crystal & system & functional & remark & E_bind (> 0 if bound) relative to interstitial H 6.9 Å into amorphous InGaZn4O7, E_F at CBM (a-InGaZn4O7) [eV] \\
\hline
oxygen-vacancy–hydrogen complex near the interface of an amorphous Al2O3 film on amorphous InGaZn4O7 & 2.2 Å into the amorphous InGaZn4O7 from interface 1 & HSE06 & one site in one model; the passivant doesn't stay bonded at the defect; not checked against measurements & -0.40 \\